Compound	Space group	Theory	Result
CaFeNb₂N₄	Cmcm, No. 63	DFT (r2SCAN)	electric field gradient (EFG) Vzz at calcium nuclei 2.89 ×10²¹ V/m²; Ca-site field-gradient asymmetry parameter 0.16; size of the Ca NMR quadrupolar coupling CQ 2.85 MHz; Ca NQR frequency ν_NQR (highest line) 0.608 MHz; electric field gradient (EFG) Vzz at iron nuclei 3.64 ×10²¹ V/m²; Fe-site field-gradient asymmetry parameter 0.85
K₃InPa₂Te₆	C2/m, No. 12	r2SCAN+rVV10 shifted to the HSE06 gap	calculated onset–gap separation (E_onset − E_gap) 0.36 eV; direct absorption onset at α = 10 μm⁻¹ 2.55 eV; absorption coefficient at 589 nm from direct transitions 6.3 per μm; theoretical maximum power conversion efficiency of a 0.5 μm thick solar cell from direct absorption 20.4 %
CsRbCd₂Sb₂	P4mm, No. 99	hybrid DFT (HSE06)	calculated bandgap 0.00 eV
La₂Ti₃O₉	P2₁, No. 4	DFT (r2SCAN)	2p-projected electron count per O site in the occupied bands 4.8; centre of gravity of the occupied O 2p states with respect to the top of the valence band -1.77 eV